Calculated properties

compound, space group, system, method, bulk elastic modulus [GPa], lab value
HfMo3C2N2, R-3m, -, PET-OMat-S (machine-learned potential), 300, -
Mo4CuGeC2, P-6m2, -, PBEsol, 224, -
TiCoNiZn, F-43m, -, GAM, 145, -
Ag4Au5Zn, P2/m, -, r²SCAN, 125, -
VNiSi, P6_3/mmc, -, r²SCAN, 219, -
ScTiRu6B, P4/nmm, -, SevenNet-0 (machine-learned potential), 218, -
CoGaAl2, Cmcm, -, r²SCAN, 121, -
SrPdNiAl5, Imm2, -, PBEsol, 83, -
Ta3MoN2, P3m1, -, HSE06, 294, -
Co3Pd5, P4/mmm, -, PET-OMat-S (machine-learned potential), 155, -
CdSnHg4Zn2Te8, Cm, -, PET-OMat-S (machine-learned potential), 23, -
Ir8AgAu, P2/m, -, HSE06, 306, -
In6MoO12, R-3, -, PBEsol, 162, -
Bi4As2Te3, P-3m1, -, SevenNet-l3i5+D3(BJ) (machine-learned potential), 46, -
ordered Hf1.5Zr0.5BiAs, P3m1, -, PET-OMAD-S (machine-learned potential), 108, -
Ag4Pt4Bi, I4/mmm, -, PET-OMat-S (machine-learned potential), 125, -
SiI3 (hexaiododisilane), R-3, -, r2SCAN+D3(BJ), 8, -
C4H7I2NTe2, Cc, -, r²SCAN, 8, -
MgCdZn4O6, P3m1, -, SevenNet-l3i5 (machine-learned potential), 122, -
Mn2FeCo, Imm2, -, MEAM (force field), 167, -
NiAgCu3, Cm, -, MACE-MPA-0 (machine-learned potential), 128, -
TiSiP, P4/nmm, -, PBEsol, 150, -
ordered Ti3In0.5Ga0.5N, P4/mmm, -, PET-OMAD-S (machine-learned potential), 151, -
MgPo (magnesium polonide), F-43m, -, LDA, 33, -
ordered PbS0.5Te0.5, C2/m, -, r²SCAN, 47, -
HfN (hafnium mononitride), P6_3/mmc, started as P63/mmc, r²SCAN, 277, "HfN (rock salt, Fm-3m): bulk modulus = 306 GPa"
Ta2Nb3Au, Cmmm, -, r²SCAN, 192, -
MoCoGaC, P63mc, -, HSE06, 215, -
GdPt3Ge, P4mm, on the lattice of ScPt3Ge, HSE06, 157, -
Y2Ni2O7, Fd-3m, -, r²SCAN, 208, -
CaSmPd2As2, P-3m1, -, PET-OMat-S (machine-learned potential), 77, -
ordered Mg0.5Cd0.5Te, P4/mmm, -, PBEsol, 54, -